Calculated properties

Task: estimate the r2SCAN result for monoclinic Co2PdAu6 [C2/m, no. 12].
Answer: magnetic moment 0.46 μB/atom

Task: estimate the PBEsol result for a (10-10)-oriented trigonal Mo2CrRuN4 surface [P-3m1, no. 164] (t_film = 7.3 Å) (remark: doubtful).
Answer: magnetic moment 0.10 μB/atom

Q: What does PBEsol give for tetragonal U2Co2Sn [P4/mbm, no. 127]?
A: The magnetic moment is 0.25 μB/atom.

Q: What does PBEsol give for a (11-20)-oriented rhombohedral MnPdS2 surface [R-3m, no. 166] (t_film = 6.2 Å)?
A: The magnetic moment is 0.57 μB/atom.